low-density amorphous InGaZnO4 (5.53 g/cm³), Ga atom (bonded to 4 O; 3.96 Å from the defect) at interstitial H (charge +1; as a hydroxyl; nearest metals In at 2.7 Å, In at 2.7 Å, Ga at 2.9 Å, In at 3.6 Å and Ga at 4.0 Å) | LAK on r2SCAN geometries (remark: such values missed their lab check; a learned potential made the glass; the sign means little, as η is near 1) | C_Q (e²qQ/h) of ⁷¹Ga 18.1 MHz